Computed values

Task: estimate the a calculation of masses (PBEsol's bands fitted to HSE06's, without spin-orbit coupling) result for ScInF6 in R-3 (carriers: electrons).
Answer: HSE06 electron effective mass along the lightest direction 0.67 m0, largest principal electron effective mass (HSE06) 0.71 m0, m*_DOS,e (HSE06) 0.68 m0, assured electron density-of-states effective mass (HSE06) 0.68 m0, electron complexity factor (HSE06) 1.0 and assured electron complexity factor (HSE06) 1.0